Computed values

gaseous CuCl2, name: copper dichloride by ωB97M-V without VV10//ωB97X-D3(BJ) (remark: not checked against measurements) → mean electronic polarisability at zero frequency 10.2 Å³
Ta(NH)Cl₄_ads → Ta(HCl)NCl₃_ads on TaN(101̄1) (ε phase, N surface termination) by harmonic transition-state theory on RPBE//rev-vdW-DF2 (remark: the barrier may be too low, as DFT didn't follow the whole path; the barrier may be far too high, as the path may not begin at the reactant's lowest pose) → log10 of the reverse rate coefficient in s⁻¹ at 300 °C 1.4
CCl₂ → CCl + Cl (gas phase) by r2SCAN-D4//ωB97X-D3(BJ) (remark: not checked against measurements) → energy required to break the bond at T = 0 K 3.35 eV
atomic N adsorbed on GaN(0001) where three quarters of the top Ga atoms bear NH₂ and one quarter bear NH₃, coverage 0.95 per nm² by r2SCAN+rVV10 (remark: not checked against measurements; the slab has an unscreened polarization field; at best metastable, as a reacted form is lower in r2SCAN+rVV10) → E_ad (negative values indicate attraction to the surface) -0.10 eV, adsorption energy per half N₂ molecule consumed, free N₂ as reference 4.69 eV